formula; case; theory; remark; core-level O 1s binding energy (from the vacuum level of the adsorbate-free surface, calibrated to one measured line) [eV]; core-level O 1s binding-energy shift (relative to the substrate's own line) [eV]
SiO₂ (amorphous, dried, strained and exposed Si, free OH: 1.4/nm²); "surface O atom (bonded to Si, and to Si of the adsorbate; 0.9 Å below the adsorbate-free surface's top heavy atom) beside reacted SiH2(NEt2)2 (split into C4H12NSi (on O) and C4H10N (on Si)), θ = 0.69 nm⁻²"; PBEsol ΔSCF on r²SCAN+rVV10 geometries; "its lab check passed, but had no case like this; one small patch, and a learned potential made the glass; the surface is metastable, as it has a lower form; other products may be lower"; 537.85; -0.32
bare α-Al2O3(0001); "surface O atom (bonded to 3 Al, and to Si of the adsorbate; 0.1 Å below the adsorbate-free surface's top heavy atom; one of 3 alike) beside reacted SiH2 (split into Si (on O) and 2 × H (on Al)), coverage 0.73 per nm²"; HSE06 ΔSCF on r²SCAN+rVV10 geometries; "its lab check passed, but had no case like this; other products may be lower"; 536.15; 0.92